DFT results

At the dielectric-dependent PBE0 level, amorphous Ga0.6In0.4O1.5 on a GaN substrate (remark: a learned potential made the glass) shows a calculated Eg,ins of 3.628 eV.
At the r2SCAN level, TiH2 on AlGaN2(0001) shows an interface energy of -0.94 J m-2.
At the r2SCAN+rVV10 level, Fm-3m ScAs(100) on P21/m TiS3(001) (remark: this method failed a lab check: work of separation) shows an ideal work of separation (W_sep) of 0.43 J m-2.
According to r2SCAN+rVV10, Nb2C (100)/Zr3AlN (001) has an ideal work of separation (W_sep) of 3.65 J m-2, a shortest distance across the interface of 2.05 angstrom and a ΔΦ (Nb2C relative to Zr3AlN) of -0.39 eV.
According to r2SCAN+rVV10, P63/mmc Ti2AlC(0001) on I-42m Cu2ZnSiTe4(103) (remark: this method failed a lab check: work of separation) has an ideal work of separation (W_sep) of 2.88 J m-2.
At the r2SCAN with HSE06 band edges level, largely disordered TiZr/amorphous Al2O3, with 4.5 interfacial O atoms per nm² (remark: a learned potential made the glass; doubtful) shows a barrier height ΦBp of 4.804 eV.
According to r2SCAN, W alloyed with Li (T = 700 K) has a free energy of solute segregation to grain boundaries of -0.750 eV, a segregation energy at the most favourable site of -1.139 eV and an excess volume per solute atom of -2.946 Å^3.
At the r2SCAN with hybrid band edges level, amorphous AlGaO3 on a 4H-SiC substrate (remark: a learned potential made the glass; this method failed a lab check: barrier for electrons) shows a ΔEc (barrier for electrons) of -0.086 eV.
According to r2SCAN+rVV10, Cm ScAl3N4(010) on P42/mnm MoO2(101) (remark: this method missed its lab check) has a bulk-crystal DC dielectric constant of the film material in the thickness direction of 9.08 and a clamped-ion bulk permittivity of the film material in the film thickness direction of 4.82.
According to HSE06+SOC, InAlAs (In fraction 0.9375)/In0.5Ga0.5As0.6875Sb0.3125 on a (001) GaSb substrate has a barrier height for electrons going from In0.9375Al0.0625As to In0.5Ga0.5As0.6875Sb0.3125 of 0.124 eV, a barrier height for holes going from In0.9375Al0.0625As to In0.5Ga0.5As0.6875Sb0.3125 of -0.354 eV, a calculated bandgap of In0.9375Al0.0625As of 0.359 eV and a calculated bandgap of In0.5Ga0.5As0.6875Sb0.3125 of 0.129 eV.
At the r2SCAN with HSE06 band edges level, a LaZn4/ZnO (10-10) stack (remark: this method failed its lab check) shows a barrier height ΦBn of -0.45 eV and a barrier height ΦBp of 2.95 eV.
At the r2SCAN+rVV10 level, Pm-3m YZn(111) on R-3 ZnTiO3(0001) shows a shortest distance across the interface of 2.32 angstrom and an interfacial dipole energy of -0.63 eV.
According to r2SCAN+rVV10, P63/mmc C(0001) on Pa-3 SrN2O6(111) has a shortest distance across the interface of 3.07 angstrom and an interfacial dipole energy of -0.36 eV.
At the r2SCAN+rVV10 level, Pt (001) deposited on tetragonal zirconia-type ZrO2 (101) (remark: this method failed a lab check: a work of adhesion's change between two substrates) shows a separation work of 1.39 J m-2, an adhesion energy Wad (capped at twice the metal's surface energy) of 1.39 J m-2 and a wetting angle of 116 degrees.
At the dielectric-dependent PBE0 level, amorphous Sc0.8Nb0.2O1.24N0.31 on 4H-SiC (remark: a learned potential made the glass) shows a calculated Eg,ins of 4.535 eV.
At the r2SCAN level, Sn in place of Ga at the interface of Al(001) on GaAs(001), ending in As (1.56×10¹⁴ per cm²) (remark: the Fermi level reaches a band edge; an idealized interface; this method failed its lab check on Si and Ge) shows a change in n-type Schottky barrier height (doped − undoped) of -0.47 eV.
At the r2SCAN+rVV10 level, LaMg (111)/Zr (0001) shows an ideal work of separation (W_sep) of 2.30 J m-2, a shortest distance across the interface of 3.12 angstrom and a ΔΦ (LaMg relative to Zr) of -1.90 eV.
According to r2SCAN, a Rh/diamond (110) stack has an interface energy of 3.82 J m-2.
According to r2SCAN+rVV10, CuTe (001)/cubic HfO2 (111) has a shortest distance across the interface of 3.30 angstrom and an interfacial dipole energy of -0.20 eV.
According to r2SCAN+rVV10, Pt (001) deposited on MgTiO3 (10−14) (remark: this method failed a lab check: a work of adhesion's change between two substrates) has a separation work of 1.12 J m-2, an adhesion energy Wad (capped at twice the metal's surface energy) of 1.12 J m-2 and a wetting angle of 124 degrees.
At the r2SCAN level, PtGe on BeTe(001) shows an interface energy of 1.08 J m-2.
At the r2SCAN+rVV10 level, Mg (0001) deposited on Ti-ended Ti5Si3 (0001) shows a separation work of 1.97 J m-2, an adhesion energy Wad (capped at twice the metal's surface energy) of 1.33 J m-2, a wetting angle of 0 degrees and a metal–substrate distance of 1.41 angstrom.
At the r2SCAN+rVV10 level, ML PdSe2/Rh (111) (remark: the sheet didn't stay whole) shows an unrelaxed work of adhesion of 2.663 J m-2, an interlayer spacing at the contact of 2.046 angstrom, a contact work function of 5.212 eV and a vacuum level change (sheet-covered minus bare surface) of 0.078 eV.
According to r2SCAN+rVV10 with HSE06 band edges, Au (111) deposited on AlN (10−10) has a barrier height ΦBn of 3.33 eV.
At the r2SCAN+rVV10 level, P63/mmc La(0001) on P-6m2 WN(0001) shows an ideal work of separation (W_sep) of 4.93 J m-2, a shortest distance across the interface of 2.30 angstrom and a ΔΦ (La relative to WN) of -3.75 eV.
At the HSE06 level, a film of InP (110) on AlAs (110) shows a barrier height for holes going from InP to AlAs of 0.18 eV.
At the r2SCAN level, a TaMoN/Si (100) stack shows an interface energy of 0.74 J m-2.
According to r2SCAN+rVV10, IrGe (001)/GdNbO4 (010) (remark: this method failed a lab check: work of separation) has an ideal work of separation (W_sep) of 0.70 J m-2.
At the r2SCAN+rVV10 with HSE06 band edges level, a film of Sr3BiN (110) on GdGaO3 (100) (remark: 4f levels left out) shows a barrier height for holes going from Sr3BiN to GdGaO3 of 4.86 eV and a barrier height for electrons going from GdGaO3 to Sr3BiN of -0.24 eV.
At the r2SCAN+rVV10 level, Fd-3m La2Hf2O7(110) on R-3m RbNdSe2(0001) shows an ideal work of separation (W_sep) of 0.55 J m-2, a shortest distance across the interface of 2.73 angstrom and an interfacial dipole energy of 1.85 eV.
At the r2SCAN+rVV10 level, Hf2Si (211)/CaIn2P2 (0001) shows a shortest distance across the interface of 2.58 angstrom and an interfacial dipole energy of -0.19 eV.
According to r2SCAN+rVV10 with HSE06 band edges, Fd-3m La2Hf2O7(110) on F-43m ZnTe(110) has a barrier height for holes going from La2Hf2O7 to ZnTe of -2.30 eV and a barrier height for electrons going from ZnTe to La2Hf2O7 of 1.57 eV.